DFT results

The (100) surface of C2 Hf8 O1 (#12) was studied in r2SCAN, where its WF equals 3.66 eV.
The (021) surface of Ni2Ir (Cmcm) was studied in r2SCAN+rVV10, where its WF equals 4.75 eV.
Within r2SCAN, the (012) surface of Ca3Ag3Ga8 (Immm) is found to have a WF of 3.78 eV.
The (102) surface of In1 La2 Te1 (#123) was studied in r2SCAN, where its WF equals 3.21 eV.
Within r2SCAN, the (101) surface of Cu1 Ge2 Zr1 (#129) is found to have a WF of 4.90 eV.
The (10-10) surface of Zr4GaC3 (P63/mmc) was studied in PBEsol, where its WF equals 3.47 eV.
Within r2SCAN, the (100) surface of C15 Laves phase CeIr2 is found to have a WF of 3.50 eV.
Within r2SCAN, the (51-1) surface of Pd8Au2Te (C2/m) is found to have a WF of 5.07 eV.
The (011) surface of Ta5Ru6Rh (Immm) was studied in PBEsol, where its WF equals 4.36 eV.
The (114) surface of B2 C1 Ni2 Tb1 (#139) (nonmagnetic calculation) was studied in r2SCAN, where its WF equals 4.03 eV.
Within r2SCAN, the (131) surface of S1 Ti3 (#63) is found to have a WF of 3.46 eV.
Within r2SCAN, the (110) surface of Ag1 Cu1 Pr2 (#123) is found to have a WF of 2.95 eV.